Calculated properties

* IrAuZn2 in P4/mmm: r2SCAN energy of formation -0.24 eV/atom
* Tl2GaBr3 in #71: r2SCAN+rVV10 energy of formation -0.76 eV/atom
* LuOsPO in P4/nmm: r2SCAN energy of formation -2.00 eV/atom
* La2Fe2O7 in #227: r2SCAN+U energy of formation -2.45 eV/atom